Simulation summary

- InAl5As3Bi3 (P3m1), same cell size and shape as InAl5As3Sb3: r2SCAN meta-GGA incompressibility 65 GPa
- BaSrIn2Al2Te8 (P422): PET-MAD-S 1.6 (machine-learned potential) incompressibility 24 GPa
- Rb2KNb3O9 (P3m1): revPBE0 calculated min. direct gap 5.068 eV, median energy of optical transitions 9.893 eV
- C3H4I2O2 (P21/c), at 0.5 GPa: DFT-LDA me* 2.88 m₀
- Hf2Ni4ZnGa (P-3m1), [1-100] axis strained uniaxially by -1.6%: DFT (PBEsol) cell volume per atom 13.8 A^3/atom
- SnZrGe2O8 (P-42m): r2SCAN meta-GGA (remark: doubtful) harmonic mean of the directional hole effective masses 1.424 m₀
- Ru4Ni5 (I4/mmm), same cell size and shape as Ru4Ir5: GAM D(E) averaged from about 0.2 eV below to about 0.2 eV above EF 1.577 states/eV per atom, spin polarization ratio near the Fermi energy -18.81 %, maximum spin magnetic moment on a single atom 0.807 μB
- Al6Te2Se3S (P3m1), (0001)-plane biaxial strain: +1%: HSE06+D3 calculated min. direct gap 2.284 eV, E_strain 1.701 meV per atom, ⟨σ∥⟩ (tension positive) 1.075 GPa